First-principles data

At the r²SCAN level, interstitial O in amorphous InGaZnO4 of low density (5.53 g/cm³) (at a site where it rests at charge 0 as a peroxide ion, with O bonded to In at 2.29 Å, In at 2.29 Å, and O bonded to In at 2.12 Å, In at 2.22 Å, In at 2.31 Å) (remark: a learned potential made the glass; not checked against measurements, and a related check on crystals missed; a single hole may be bound too weakly; one site in one model) shows a transition level ε(0/-) measured down from the CBM of 0.94 eV, a transition level ε(-/2-) measured down from the CBM of 1.06 eV, a transition level ε(0/-) measured from the VBM of 0.31 eV and a transition level ε(-/2-) measured from the VBM of 0.18 eV.